{"compound": "diamond cubic Si", "system": "technetium on a lattice site (Tc_{Si}), charge +1, spin 1, about Td symmetry", "method": "r2SCAN on HSE06 geometries", "remark": "not fully relaxed", "net spin magnetization summed over all Si sites [electrons]": 0.26, "net spin magnetization summed over all Tc sites [electrons]": 1.75}